DFT results

crystal; method; shortest film–substrate distance [angstrom]; dipole potential step across the interface [eV]
Fm-3m Au(111) on P63/mmc WS2(0001); r²SCAN+rVV10; 2.98; 0.63
P63/mmc Ta2GaC(0001) on P42/mnm CoF2(101); r²SCAN+rVV10; 2.13; -0.66
orthorhombic YF₃ (010) covered by hexagonal Tc (101̄1); r²SCAN+rVV10; 2.21; 1.02
rhombohedral CdCN₂ (011̄2) covered by cubic Ag (100); r²SCAN+rVV10; 2.39; 0.24